First-principles data

- gadolinium oxide fluoride (GdOF) (R-3m, No. 166): mTASK net magnetization 2.33 μ_B/atom
- RhSn<sub>2</sub> (I4/mcm, No. 140), +2% biaxial strain in the (001) plane: MACE-MPA-0 (machine-learned potential) E(ε) − E(0) 11.24 meV per atom, avg. in-plane stress (+ = tension) 4.310 GPa
- Cd<sub>3</sub>HgSe<sub>2</sub>Te<sub>2</sub> (P3m1, No. 156): rev-vdW-DF2 V/N 33.2 Å³ per atom
- In5PAs4 (R3m): GGA-PBEsol bulk modulus K 58 GPa
- HgGa<sub>2</sub>Se<sub>2</sub> (R-3m, No. 166): PET-OMAD-S (machine-learned potential) (remark: doubtful: it relaxed to a cell whose proportions differ from the given one's by over 8%) V/N 26.0 Å³ per atom
- Sc<sub>2</sub>NiGa<sub>3</sub> (P3m1, No. 156): MACE-MPA-0 (machine-learned potential) V/N 17.1 Å³ per atom
- Ba<sub>2</sub>CdB<sub>2</sub>O<sub>6</sub> (C2/m, No. 12), +1% uniaxial strain along [010]: N12 calculated E<sub>g</sub> 3.52 eV
- CoV (P4/mmm, No. 123): r²SCAN V/N 11.4 Å³ per atom